First-principles data

r2SCAN+rVV10 predicts that Li3Ti4Pt4In3Sn in R3m has a V/N of 16.5 Å3/atom.
r2SCAN+U gives IrVO4 in C2/m (temperature: 300, grain: 50) a largest eigenvalue of κ_lat (r2SCAN+U, phonon BTE, T = 300 K) of 16.25 W m-1 K-1, an average lattice thermal conductivity of the isotopically pure crystal at room temperature (BTE, r2SCAN+U) of 12.84 W m-1 K-1, a relative weight of four-phonon processes in the scattering of heat-conducting phonons at room temperature (r2SCAN+U Boltzmann transport) of 11.3 %, a phonon mean free path at 50% cumulative lattice thermal conductivity at room temperature (BTE, r2SCAN+U) of 122.1 nm, an a-axis lattice thermal conductivity κ_lat at room temperature (r2SCAN+U, phonon BTE) of 13.76 W m-1 K-1 and a κ_lat,b (300 K, BTE, r²SCAN+U) of 11.88 W m-1 K-1.